Computed values

La2Cu3Al [P6_3/mmc], neutral point defect Cu_Al, 36 atoms/cell by HSE06 => density of states within about 0.4 eV of the Fermi level 0.418 states/eV per atom
AlS (aluminum monosulfide) [Fm-3m] by r²SCAN => density of states within about 0.4 eV of the Fermi level 0.361 states/eV per atom
CoPt4Ni3Si8 [Pm], neutral Pt vacancy (site 1 of 4), 32-atom cell by PBEsol => density of states within about 0.4 eV of the Fermi level 0.266 states/eV per atom
Ti7NbN8 [R-3m] by MS-PBEl => density of states within about 0.4 eV of the Fermi level 0.407 states/eV per atom
BaCuMnSe3 [Cmcm] by r²SCAN => density of states within about 0.4 eV of the Fermi level 0.479 states/eV per atom, spin polarisation near the Fermi level 70.78 %, largest spin moment on one atom 4.251 μB
InGaB2As3Sb [P1] by r2SCAN+D3(BJ) => density of states within about 0.4 eV of the Fermi level 0.090 states/eV per atom
ZrPdGe [P21/m] by OFR2 => density of states within about 0.4 eV of the Fermi level 0.353 states/eV per atom
CoPtPdNi [I-4m2] by r²SCAN => density of states within about 0.4 eV of the Fermi level 0.947 states/eV per atom, spin polarisation near the Fermi level -65.70 %, largest spin moment on one atom 2.138 μB